Simulation summary

Crystal, Case, Theory, Remark, Result
"In-Ga-Zn oxide (amorphous, 3:1:2 metal atomic ratio)", "In atom (bonded to 4 O and 1 H; to 5 O without the defect; 2.02 Å from the defect) at an O vacancy holding one H (charge +1; as H on metal; the missing O was bonded to 3 In and 1 Zn; nearest metals Zn at 1.8 Å, In at 2.1 Å, In at 2.5 Å, In at 2.6 Å and Zn at 3.6 Å)", LAK on r²SCAN geometries, "such values missed their lab check, which had only other elements; a learned potential made the glass", quadrupole coupling C_Q of ¹¹⁵In 138 MHz
Nb(110) with 0.8 F per nm² on its terrace, "etch step *NbOF + *F → NbOF2(g) (the Nb is an adatom, and takes F from the terrace), 1.23 nm² cell", transition-state theory on RPBE//r²SCAN+rVV10, not checked against measurements; a higher saddle may lie on the way; the products lie above the transition state, log10 of the rate constant of crossing the barrier in s⁻¹ (25 °C) 2.5; log10 of the rate constant of crossing the barrier in s⁻¹ (250 °C) 7.0; log10 of the rate constant of crossing the barrier in s⁻¹ (600 °C) 9.4